First-principles data

1. CdZnSSe [P3m1], (11-20) surface, 6.1 Å film: DFT (PBE) surface energy 0.23 J/m²
2. (0001) β-silicon nitride surface, film thickness 7.3 Å: WC surface energy 3.00 J/m²; vs measured: Si3N4 (phase not stated): mean surface energy 1.8 J/m² (clean powder)
3. (11-20) ordered Ga0.5Al0.5P surface [No. 156], film thickness 7.7 Å: DFT-LDA (remark: doubtful: it includes the strain energy of another functional's geometry) surface energy 0.98 J/m²
4. (010) ordered Sn0.5Ge0.5O2 surface [No. 14], film thickness 9.3 Å: SevenNet-0+D3(BJ) (machine-learned potential) surface energy 1.22 J/m²
5. Cu2InScO4 [P-3m1], (11-20) surface, 6.5 Å film: r²SCAN+D3(BJ) surface energy 1.26 J/m²
6. (10-10) CHfN2Zr2 surface [No. 164], film thickness 11.2 Å: DFT (PBEsol) surface energy 2.95 J/m²
7. ScGaAlN3 [P3m1], (11-20) surface, 4.6 Å film: PET-OMat-S (machine-learned potential) surface energy 2.42 J/m²
8. (100) α-diniobium carbide surface [No. 62], film thickness 10.9 Å: DFT (PBEsol) surface energy 3.45 J/m²